Computed values

Q: What does DFT (LDA) give for Cu2MgGeSe4 (I-42m, no. 121)?
A: The V/N is 22.1 Å^3/atom.

Q: What does DFT (r2SCAN) give for Ba2SrCu3O6 (C2/m, no. 12) (+0.8% biaxial strain in the (100) plane)?
A: The V/N is 14.6 Å^3/atom.